Simulation summary

When Rb3SbSe4 (#217) is calculated with PBEsol, the softest optical mode frequency at q = 0 (negative if unstable) is 44.18 cm-1, the mean electronic dielectric constant ε_∞ is 4.713, the static refractive index n(0) averaged over directions is 2.171 and the signed birefringence (n_ε − n_ω) is 0.000.

When RaCd2Sb2 (#164) (lattice parameters set to RaCd2As2 values) is calculated with MGGAC, the calculated min. direct gap is 1.269 eV.

We ran PBEsol on RbPtO6Br (P312) and found that its heat of formation is -0.46 eV/atom.

We ran HSE06 on TaW2MoN4 (Amm2) and found that its calculated band gap is 0.00 eV.